Simulation summary

Compound & Symmetry & Method & Longest P–X distance (X = first-shell neighbor) [Å] \\
\hline
Ga4P3As & Amm2 & PBEsol & 2.379 \\